Calculated properties

| formula | space group | case | functional | remark | result |
|---|---|---|---|---|---|
| monoclinic HfO2 | - | Ru substitutional on Hf (Ru_Hf), in its lowest form at each charge | DD-r2SCAN | not checked against measurements | relaxation volume ΔV_rel of the -1 charge state, Fermi energy at the valence band edge 1.3 Å3; charge-state -1 relaxation volume, Fermi level pinned to the conduction band edge 0.0 Å3 |
| CuAl2 | I4/mcm, no. 140 | migration of the Br interstitial, at the highest saddle for diffusion along [001], Br next to 5 Al, host Al displaced off the lattice sites | r2SCAN | rough, from a coarse k-mesh | Ω_rel 34.1 Å3 |
| β-Si3N4 | - | Br at an interstitial site (Br_i), in the lowest form on its migration path | HSE06 | not checked against measurements | relaxation volume ΔV_rel of the +1 charge state, Fermi energy at the valence band edge 7.0 Å3; charge-state +1 relaxation volume, Fermi level pinned to the conduction band edge 9.2 Å3 |
| L12 Al3Sc | Pm-3m | Re on Sc's site | r2SCAN | not checked against measurements | Ω_rel -12.0 Å3; biaxial strain coefficient of the formation energy, (001) plane, tensile strain positive 111 meV/%; strain coefficient of the formation energy for uniaxial stress along [100], tension positive 46 meV/% |
| RuAl | Pm-3m, no. 221 | H at an interstitial site (H_i) | r2SCAN | - | ΔV_rel, 216-site supercell 3.2 Å3; nearest defect atom–Ru distance 1.67 angstrom; Bader charge on the H point-defect atom -0.55 e |
| TiAl3 | I4/mmm, no. 139 | migration of the O interstitial, at the highest saddle for diffusion within the (001) plane, O next to 3 Al and 1 Ti | r2SCAN | rough, from a coarse k-mesh | Ω_rel 8.2 Å3 |
| c-Si | - | As at an interstitial site (As_i), in its lowest form at each charge | r2SCAN | - | relaxation volume ΔV_rel of the +1 charge state, Fermi energy at the valence band edge 23.5 Å3; charge-state +1 relaxation volume, Fermi level pinned to the conduction band edge 20.7 Å3; minimum dE_f/dε over defect orientations for biaxial tensile strain in the (001) plane, q = +1, EF at the VBM -240 meV/%; upper bound over defect orientations of the formation energy change per unit tensile biaxial strain in the (001) plane, charge +1, Fermi level at VBM -61 meV/%; dE_f/dε for uniaxial stress ∥ [110] (ε > 0 in tension, q = +1, EF = E_VBM, min. over orientations) -122 meV/%; max. dE_f/dε over orientations (uniaxial stress ∥ [110], tensile ε > 0, q = +1, EF = E_VBM) -25 meV/% |
| Al | Fm-3m, no. 225 | selenium on an aluminum site at a coherent twin boundary (CTB) on (111) | r2SCAN (VASP) | - | relaxation volume far from the fault 5.8 Å3 |
| c-BN | - | O-O pair (O_N–O_N), in its lowest form at each charge | HSE06 | the pair may not be bound; not checked against measurements | relaxation volume ΔV_rel of the +2 charge state, Fermi energy at the valence band edge 1.3 Å3; charge-state +2 relaxation volume, Fermi level pinned to the conduction band edge 2.4 Å3; minimum dE_f/dε over defect orientations for biaxial tensile strain in the (001) plane, q = +2, EF at the VBM -54 meV/%; upper bound over defect orientations of the formation energy change per unit tensile biaxial strain in the (001) plane, charge +2, Fermi level at VBM -52 meV/%; dE_f/dε for uniaxial stress ∥ [110] (ε > 0 in tension, q = +2, EF = E_VBM, min. over orientations) -32 meV/%; max. dE_f/dε over orientations (uniaxial stress ∥ [110], tensile ε > 0, q = +2, EF = E_VBM) -22 meV/% |
| anatase TiO2 | I4_1/amd, no. 141 | H at an interstitial site (H_i), in its lowest form at each charge | DD-r2SCAN | not checked against measurements | relaxation volume ΔV_rel of the +1 charge state, Fermi energy at the valence band edge 2.7 Å3; charge-state +1 relaxation volume, Fermi level pinned to the conduction band edge 2.5 Å3; dΔE_f/dε for (001) in-plane biaxial strain (positive in tension), q = +1, εF = 0 at the VBM -29 meV/%; dE_f/dε for uniaxial stress ∥ [100] (ε > 0 in tension, q = +1, EF = E_VBM, min. over orientations) -25 meV/%; max. dE_f/dε over orientations (uniaxial stress ∥ [100], tensile ε > 0, q = +1, EF = E_VBM) 2 meV/% |
| Al8Mo3 | C2/m, no. 12 | Mo-on-Al antisite (Mo_Al), the 4i Al site whose nearest neighbor is Al at 2.65 Å, cell with β = 101° | r2SCAN | - | ΔV_rel, 220-site supercell 3.9 Å3; nearest defect atom–Mo distance 2.59 angstrom; displacement of the Mo defect atom from its site center 0.12 angstrom |
| diamond-cubic Ge | Fd-3m, no. 227 | H at an interstitial site (H_i), in the lowest form on its migration path | PBEsol | the same calculation in r2SCAN missed its lab check | relaxation volume ΔV_rel of the +1 charge state, Fermi energy at the valence band edge 13.0 Å3; charge-state +1 relaxation volume, Fermi level pinned to the conduction band edge 20.1 Å3 |
| monoclinic Ga2O3 | - | Ti-vacancy pair (Ti_Ga–Vac_Ga), in the lowest form on its migration path | PBEsol | not checked against measurements | relaxation volume ΔV_rel of the -2 charge state, Fermi energy at the valence band edge 2.9 Å3; charge-state -2 relaxation volume, Fermi level pinned to the conduction band edge -11.7 Å3 |
| cubic AlAs | - | H at an interstitial site (H_i), in its lowest form at each charge | DD-r2SCAN | not checked against measurements | relaxation volume ΔV_rel of the -1 charge state, Fermi energy at the valence band edge 0.6 Å3; charge-state -1 relaxation volume, Fermi level pinned to the conduction band edge 3.6 Å3; minimum dE_f/dε over defect orientations for biaxial tensile strain in the (001) plane, q = -1, EF at the VBM -11 meV/%; upper bound over defect orientations of the formation energy change per unit tensile biaxial strain in the (001) plane, charge -1, Fermi level at VBM 12 meV/%; dE_f/dε for uniaxial stress ∥ [110] (ε > 0 in tension, q = -1, EF = E_VBM, min. over orientations) -16 meV/%; max. dE_f/dε over orientations (uniaxial stress ∥ [110], tensile ε > 0, q = -1, EF = E_VBM) 27 meV/% |
| cubic diamond (C) | - | O-O pair (O_C–O_C), in its lowest form at each charge | HSE06 | - | relaxation volume ΔV_rel of the +1 charge state, Fermi energy at the valence band edge 4.2 Å3; charge-state +1 relaxation volume, Fermi level pinned to the conduction band edge 5.0 Å3; minimum dE_f/dε over defect orientations for biaxial tensile strain in the (001) plane, q = +1, EF at the VBM -283 meV/%; upper bound over defect orientations of the formation energy change per unit tensile biaxial strain in the (001) plane, charge +1, Fermi level at VBM -81 meV/%; dE_f/dε for uniaxial stress ∥ [110] (ε > 0 in tension, q = +1, EF = E_VBM, min. over orientations) -167 meV/%; max. dE_f/dε over orientations (uniaxial stress ∥ [110], tensile ε > 0, q = +1, EF = E_VBM) 85 meV/% |
| MnP-type NiSi | Pnma | Ge on Ni's site next to a vacancy of Ni, in the lowest form on its migration path | RPBE | a rival form or path lies close; not checked against measurements | Ω_rel 3.3 Å3 |